{"compound": "indium gallium oxide (amorphous, 1 In per 2 Ga)", "system": "O atom (bonded to 2 In and 1 Ga; 2.00 Å from the defect) at an O vacancy (charge 0; the missing O was bonded to 2 In and 1 Ga; nearest metals Ga at 1.4 Å, In at 2.1 Å, In at 2.5 Å, Ga at 2.9 Å and Ga at 3.3 Å)", "method": "LAK on r2SCAN geometries", "remark": "such values missed their lab check; a learned potential made the glass", "¹⁷O quadrupole coupling constant (C_Q) [MHz]": 5.21}
{"compound": "Ru2Al3", "space_group": "I4/mmm", "system": "vacancy-assisted Os migration, on Ru's site, paired with a vacancy of Ru", "method": "PBEsol on r2SCAN geometries", "remark": "not checked against measurements; an upper bound; activation energies built on it missed their lab check", "Em in the (001) plane [eV]": 3.08, "upper bound on the migration barrier for three-dimensional diffusion [eV]": 7.23, "E_saddle,max (solute hops) − E_min (solute–vacancy pair) [eV]": 2.88}
{"compound": "a-Ga2O3", "system": "O atom (bonded to 3 Ga at 1.91 to 2.03 Å), defect-free, quenched sample 7", "method": "DFT-r2SCAN", "remark": "such values missed their lab check; a learned potential made the glass", "¹⁷O quadrupole coupling constant (C_Q) [MHz]": 3.20, "asymmetry ηQ of the quadrupole coupling tensor": 0.47}
{"compound": "gaseous MnCp(CO)(NCMe)", "system": "name: (acetonitrile)(carbonyl)(cyclopentadienyl)manganese", "method": "G0W0@ωB97X-D3(BJ)//ωB97X-D3(BJ)", "remark": "not checked against measurements; a ground state's spin is unsure", "electron binding energy of occupied level 13, numbered downward from the highest with degenerate levels taken together [eV]": 13.7, "electron binding energy of occupied level 14, numbered downward from the highest with degenerate levels taken together [eV]": 15.7, "electron binding energy of occupied level 15, numbered downward from the highest with degenerate levels taken together [eV]": 16.8, "electron binding energy of occupied level 16, numbered downward from the highest with degenerate levels taken together [eV]": 17.0, "electron binding energy of occupied level 17, numbered downward from the highest with degenerate levels taken together [eV]": 17.0, "electron binding energy of occupied level 18, numbered downward from the highest with degenerate levels taken together [eV]": 17.1}
{"compound": "θ-Al2O3", "system": "defect pair of Al-site Hf and an Al-site vacancy, charge -1, spin 1/2, on the Al site with 4 O at a mean 1.77 Å and the Al site with 6 O at a mean 1.93 Å, about Cs symmetry, nucleus: Hf with 6 O at 1.98 to 2.17 Å, part of the defect, 6.58 Å from the atom with the most spin", "method": "r2SCAN on HSE06 geometries", "Voronoi atomic spin population ρ [electrons]": 0.000}
{"compound": "O at an interstitial site in a-InGaZnO4", "system": "at a site where it rests at charge 0 as a peroxide ion, with O bonded to In at 2.22 Å, and O bonded to Ga at 1.92 Å, Ga at 2.08 Å, In at 2.39 Å", "method": "DFT-r2SCAN", "remark": "a learned potential made the glass; not checked against measurements, and a related check on crystals missed; a single hole may be bound too weakly; one site in one model; a lower form exists; includes a lasting rearrangement of the glass", "E_CBM - E(-1/-2) [eV]": 0.99, "E(-1/-2) - E_VBM [eV]": 0.55}
{"compound": "V_O carrying 2 extra H atoms near the Al2O3/Ge(001) heterointerface", "system": "0.4 Å into the amorphous Al2O3 from interface 1, the upper (001) face of Ge against Al2O3", "method": "HISS", "remark": "one site in one model; a metastable level in HSE06; the passivant doesn't stay bonded at the defect; includes a wider rearrangement of the stack; the same calculation in HSE06 missed its lab check", "thermodynamic transition level ε(+1/0) relative to the Ge valence band maximum [eV]": 0.25}
{"compound": "4H-SiC", "system": "defect pair of Si-site Al and a Si-on-C antisite defect, on the quasi-cubic site of C and the quasi-cubic site of Si, net spin 0 μB at charge +1 and 1 μB at charge 0", "method": "r2SCAN + one-dimensional multiphonon theory with HSE06 coupling", "remark": "such values missed their lab check badly, and real capture can be far faster", "σp (direct multiphonon, 300 K, q = 0) [cm²]": 7e-17}